{"compound": "In2Ag2Te3Se", "space_group": "C2", "method": "r2SCAN+rVV10", "ρ [g/cm3]": 5.89, "signed distance to the hull of all other phases (positive above) [meV/atom]": 6, "cohesive energy [eV/atom]": 3.08}
{"compound": "ZnSrPF", "space_group": "P4/nmm", "method": "r2SCAN", "ρ [g/cm3]": 4.64, "signed distance to the hull of all other phases (positive above) [meV/atom]": -8, "cohesive energy [eV/atom]": 4.00}
{"compound": "AgPtAsS2", "space_group": "Cmc21", "method": "r2SCAN+rVV10", "ρ [g/cm3]": 7.67, "signed distance to the hull of all other phases (positive above) [meV/atom]": -7, "cohesive energy [eV/atom]": 4.07}
{"compound": "Cd2Ge2AsP3", "space_group": "C2", "method": "r2SCAN+rVV10", "ρ [g/cm3]": 4.89, "signed distance to the hull of all other phases (positive above) [meV/atom]": 3, "cohesive energy [eV/atom]": 3.21}
{"compound": "stannite copper magnesium tin selenide", "method": "r2SCAN", "ρ [g/cm3]": 5.06, "signed distance to the hull of all other phases (positive above) [meV/atom]": 20, "cohesive energy [eV/atom]": 3.47, "experiment": "density 5.197 g/cm³ (tetragonal, X-ray density)"}
{"compound": "VAgS2", "space_group": "P63/mmc", "method": "r2SCAN", "ρ [g/cm3]": 5.28, "signed distance to the hull of all other phases (positive above) [meV/atom]": 7, "cohesive energy [eV/atom]": 4.16, "D(EF) [per eV per atom]": 0.03}
{"compound": "Cu3Li2", "space_group": "P-1", "method": "r2SCAN", "ρ [g/cm3]": 5.16, "signed distance to the hull of all other phases (positive above) [meV/atom]": 16, "cohesive energy [eV/atom]": 2.99, "D(EF) [per eV per atom]": 0.30}
{"compound": "BiBaBS4", "space_group": "P-1", "method": "r2SCAN", "ρ [g/cm3]": 4.52, "signed distance to the hull of all other phases (positive above) [meV/atom]": -4, "cohesive energy [eV/atom]": 4.28}
{"compound": "Co3Tb2Ge5", "space_group": "Ibam", "method": "PBEsol", "ρ [g/cm3]": 9.05, "signed distance to the hull of all other phases (positive above) [meV/atom]": -19, "D(EF) [per eV per atom]": 0.56}
{"compound": "V5Cs2O13", "space_group": "I4mm", "method": "r2SCAN", "ρ [g/cm3]": 3.39, "signed distance to the hull of all other phases (positive above) [meV/atom]": -6, "cohesive energy [eV/atom]": 5.66, "experiment": "density 3.39 g/cm³ (tetragonal)"}
{"compound": "FeTaGe", "space_group": "Pnma", "method": "r2SCAN", "ρ [g/cm3]": 11.79, "signed distance to the hull of all other phases (positive above) [meV/atom]": -19, "cohesive energy [eV/atom]": 5.78, "D(EF) [per eV per atom]": 0.44}
{"compound": "Al3Ta5B", "space_group": "P63/mcm", "method": "r2SCAN", "ρ [g/cm3]": 11.80, "signed distance to the hull of all other phases (positive above) [meV/atom]": -4, "cohesive energy [eV/atom]": 6.75, "D(EF) [per eV per atom]": 0.24}
{"compound": "palmierite-type barium orthovanadate", "method": "r2SCAN+rVV10", "ρ [g/cm3]": 5.25, "signed distance to the hull of all other phases (positive above) [meV/atom]": -151, "cohesive energy [eV/atom]": 6.22, "experiment": "density 5.14 g/cm³ (hexagonal, 298 K)"}
{"compound": "brownmillerite GaMnCa2O5", "space_group": "Pnma", "method": "r2SCAN", "ρ [g/cm3]": 4.31, "signed distance to the hull of all other phases (positive above) [meV/atom]": -7, "cohesive energy [eV/atom]": 5.37, "D(EF) [per eV per atom]": 0.07}
{"compound": "scandium monosulfide (ScS)", "space_group": "P63/mmc", "method": "r2SCAN", "ρ [g/cm3]": 3.60, "signed distance to the hull of all other phases (positive above) [meV/atom]": -54, "cohesive energy [eV/atom]": 5.61, "D(EF) [per eV per atom]": 0.39, "experiment": "ScS (Fm-3m): density 3.59 g/cm³ (pycnometry)"}
{"compound": "In3AsSe6", "space_group": "P-1", "method": "r2SCAN+rVV10", "ρ [g/cm3]": 5.44, "signed distance to the hull of all other phases (positive above) [meV/atom]": 35, "cohesive energy [eV/atom]": 3.23}
{"compound": "WO2F", "space_group": "C2/c", "method": "r2SCAN+U", "ρ [g/cm3]": 6.59, "signed distance to the hull of all other phases (positive above) [meV/atom]": 60}
{"compound": "K2GeSi6O15", "space_group": "P-1", "method": "r2SCAN", "ρ [g/cm3]": 3.01, "signed distance to the hull of all other phases (positive above) [meV/atom]": 1, "cohesive energy [eV/atom]": 5.97}
{"compound": "ScTa(PO4)2(SO4)", "space_group": "Cc", "method": "r2SCAN", "ρ [g/cm3]": 3.43, "signed distance to the hull of all other phases (positive above) [meV/atom]": 17, "cohesive energy [eV/atom]": 5.86}
{"compound": "TaLi4O5", "space_group": "C2/m", "method": "r2SCAN+rVV10", "ρ [g/cm3]": 5.28, "signed distance to the hull of all other phases (positive above) [meV/atom]": 91, "cohesive energy [eV/atom]": 5.33}
{"compound": "Li4Ba3Bi4", "space_group": "Immm", "method": "r2SCAN", "ρ [g/cm3]": 6.27, "signed distance to the hull of all other phases (positive above) [meV/atom]": -5, "cohesive energy [eV/atom]": 2.91, "D(EF) [per eV per atom]": 0.13}
{"compound": "SrPdAu", "space_group": "Imma", "method": "r2SCAN", "ρ [g/cm3]": 10.12, "cohesive energy [eV/atom]": 3.81, "D(EF) [per eV per atom]": 0.236}
{"compound": "AlSc2B2", "space_group": "P-6m2", "method": "r2SCAN", "ρ [g/cm3]": 3.21, "signed distance to the hull of all other phases (positive above) [meV/atom]": 108, "cohesive energy [eV/atom]": 5.42, "D(EF) [per eV per atom]": 0.68}
{"compound": "Pt4Sr3As4", "space_group": "Immm", "method": "r2SCAN", "ρ [g/cm3]": 9.32, "signed distance to the hull of all other phases (positive above) [meV/atom]": 67, "cohesive energy [eV/atom]": 4.58, "D(EF) [per eV per atom]": 0.46}
{"compound": "Fe6Al2C", "space_group": "P4/mmm", "method": "r2SCAN", "ρ [g/cm3]": 6.42, "signed distance to the hull of all other phases (positive above) [meV/atom]": 87, "cohesive energy [eV/atom]": 4.84, "D(EF) [per eV per atom]": 0.43}
{"compound": "BiCsO2", "space_group": "C2/c", "method": "r2SCAN", "ρ [g/cm3]": 6.32, "signed distance to the hull of all other phases (positive above) [meV/atom]": -16, "cohesive energy [eV/atom]": 3.62}
{"compound": "zinc-blende ZnSe", "space_group": "F-43m", "method": "r2SCAN+rVV10", "ρ [g/cm3]": 5.34, "signed distance to the hull of all other phases (positive above) [meV/atom]": -494, "cohesive energy [eV/atom]": 3.02, "experiment": "density 5.26 g/cm³ (cubic), cohesive energy 119.2 kcal/mol (atomization energy per formula unit)"}
{"compound": "Al4IrCeSi2", "space_group": "P4/mmm", "method": "r2SCAN", "ρ [g/cm3]": 5.73, "signed distance to the hull of all other phases (positive above) [meV/atom]": -64, "cohesive energy [eV/atom]": 5.05, "D(EF) [per eV per atom]": 0.31}
{"compound": "NiY4S3", "space_group": "R-3m", "method": "LDA", "ρ [g/cm3]": 5.28, "signed distance to the hull of all other phases (positive above) [meV/atom]": 62, "D(EF) [per eV per atom]": 0.56}
{"compound": "IrAl6O12", "space_group": "R-3", "method": "r2SCAN", "ρ [g/cm3]": 5.29, "signed distance to the hull of all other phases (positive above) [meV/atom]": 153, "cohesive energy [eV/atom]": 5.92}
{"compound": "Pt3La4Te", "space_group": "Cmcm", "method": "r2SCAN+rVV10", "ρ [g/cm3]": 9.69, "signed distance to the hull of all other phases (positive above) [meV/atom]": 54, "cohesive energy [eV/atom]": 6.06, "D(EF) [per eV per atom]": 0.70}
{"compound": "AlMnCu2 Heusler alloy", "space_group": "Fm-3m", "method": "r2SCAN", "ρ [g/cm3]": 6.74, "signed distance to the hull of all other phases (positive above) [meV/atom]": -5, "cohesive energy [eV/atom]": 3.88, "D(EF) [per eV per atom]": 0.30, "experiment": "density 6.55 g/cm³ (bcc, 298 K)"}